a free-standing (201) film of 8 cation layers cut from antipolar orthorhombic (Pbca) Hf0.5Zr0.5O2 (indexed on a 10.0 × 5.2 × 5.1 Å cell, Hf and Zr in alternate planes, with 3 H2O taken up on each face per 75 Å² cell) was studied in r²SCAN+rVV10 (remark: not checked against measurements; sensitive to the arrangement of H), where its mean bond distance from O to its 3 nearest-neighbor cations at the surface where the vacuum level is lower equals 2.10 Å, its mean Bader (AIM) charge per O atom bonded to 3 cations at the face whose vacuum level lies lower equals -1.30 e, its average bond length of OH bonded to 1 cation on the surface with the lower vacuum level equals 1.98 Å, its average Bader charge q(OH) at sites with 1 nearest-neighbour cation on the face of lower vacuum level equals -0.65 e, its average bond length d of OH with 2 cation neighbors on the lower-vacuum-level side equals 2.19 Å and its average Bader charge of OH bonded to 2 cations on the surface with the lower vacuum level equals -0.70 e.

a (0001) slab in vacuum with 6 cation layers cleaved from bulk wurtzite ZnO (space group P6_3mc) (3 each of F⁻ and H⁺ adsorbed on the positive and negative surfaces, respectively, per 2×2 cell of 36 Å²) was studied in r²SCAN+rVV10 (remark: not checked against measurements), where its average M–O_3c bond length on the negative polar face equals 1.91 Å, its mean net atomic charge from Bader analysis for oxygen bonded to 3 cations on the face at the negative end of the polarisation equals -1.26 e, its average M–(μ_3-OH) bond length at the P− surface equals 2.05 Å and its average net Bader charge of 3-fold cation-coordinated OH at the negative polar surface equals -0.72 e.